Calculations on a (1 1 0)-oriented TlCuHfS3 surface [Cmcm] (film thickness 7.1 Å) with r2SCAN yield a surface energy per unit area of 0.52 J/m².

Calculations on a (1 1 0)-oriented Ta4NbMo5 surface [P4/mmm] (film thickness 4.5 Å) with PBEsol yield a surface energy per unit area of 3.00 J/m².

With r2SCAN, we obtain for a (1 0 0)-oriented CsNaPo surface [P4/nmm] (film thickness 13.4 Å) a surface energy per unit area of 0.28 J/m².

With r2SCAN, we obtain for the (001) surface of Ti5O2 [C2/c] (8.0 Å film) a surface energy per unit area of 2.22 J/m².

Calculations on the (100) surface of Sc4TiSb5 [I4/mmm] (8.1 Å film) with vdW-DF2 (remark: doubtful: it includes the strain energy of another functional's geometry) yield a surface energy per unit area of 0.83 J/m².

Calculations on a (11-20)-oriented Ca3Zn2Ga surface [P-3m1] (film thickness 7.7 Å) with MACE-MPA-0 (machine-learned potential) yield a surface energy per unit area of 0.61 J/m².

With HISS, we obtain for a (1 0 0)-oriented Pt5Al surface [C2/m] (film thickness 11.5 Å) (remark: doubtful: it includes the strain energy of another functional's geometry) a surface energy per unit area of 1.72 J/m².

With PBEsol, we obtain for a (0001)-oriented VSn2 surface [P6_222] (film thickness 9.7 Å) (remark: doubtful) a surface energy per unit area of 1.03 J/m².

Calculations on a (0 0 1)-oriented FeAl5 surface [Pmma] (film thickness 13.9 Å) with MACE-MPA-0 (machine-learned potential) yield a surface energy per unit area of 1.11 J/m².

Calculations on a (11-20)-oriented In3Ga2As4Sb surface [R3m] (film thickness 4.2 Å) with r²SCAN+rVV10 yield a surface energy per unit area of 0.51 J/m².

With PET-MAD-S 1.6 (machine-learned potential), we obtain for a (11-20)-oriented Mg2Cd3Se3Te2 surface [R3m] (film thickness 6.6 Å) a surface energy per unit area of 0.39 J/m².

Calculations on a (1 0 1)-oriented Hf4NbZn5 surface [P4/mmm] (film thickness 6.5 Å) with r2SCAN yield a surface energy per unit area of 2.06 J/m².

Calculations on a (0 0 1)-oriented NbVMo3 surface [Cmcm] (film thickness 8.8 Å) with r²SCAN+D3(BJ)-ATM yield a surface energy per unit area of 3.06 J/m².

With HSE06, we obtain for a (0 0 1)-oriented AuAlS2 surface [C2/c] (film thickness 8.8 Å) a surface energy per unit area of 0.29 J/m².

With LDA, we obtain for a (1 1 0)-oriented Cu2HgSiSe2Te2 surface [Fmm2] (film thickness 8.9 Å) (remark: doubtful: it includes the strain energy of another functional's geometry) a surface energy per unit area of 0.72 J/m².

With MEAM (force field), we obtain for a (0 1 0)-oriented Pt3Ni4 surface [Immm] (film thickness 8.9 Å) a surface energy per unit area of 2.01 J/m².